Simulation summary

Formula  Case  Method  Remark  Result
Br/Si(001)-(2×1)  neutral Bi atom on Si's site, 2.36 nm² surface cell  RPBE//r2SCAN+rVV10  r2SCAN+rVV10 missed its lab check  ΔE(9→6), negative when favorable 0.00 eV; segregation energy from layer 9 to the outermost layer with the Br at that surface site desorbed as ½ Br2, negative if favored -1.02 eV
Br-covered Si(001)-2×1  neutral Pb atom on Si's site, 2.36 nm² cell  rev-vdW-DF2//r2SCAN+rVV10  r2SCAN+rVV10 missed its lab check  ΔE(9→6), negative when favorable -0.02 eV